Calculated properties

1. diamond-cubic Ge (space group Fd-3m), substitutional Si atom paired with a substitutional Si atom, at the measured lattice, charge 0, atom: Ge with 1 Si at 2.41 Å and 3 Ge at 2.45 to 2.46 Å, 2.4 Å from the defect: r2SCAN ΔSCF (remark: such values missed their lab check; one k-point can split like atoms by about 0.3 eV) Ge 2p core-level shift (CLS) referenced to the ideal bulk crystal 0.01 eV, initial-state contribution to the Ge 2p core-level shift relative to the perfect crystal 0.00 eV, final-state term of the Ge 2p CLS (referenced to the defect-free bulk) 0.01 eV